DFT results

According to PET-MAD-S 1.6 (machine-learned potential), La₄ZnCd₂HgSi₄ (C2, monoclinic) has a bulk modulus of 70 GPa.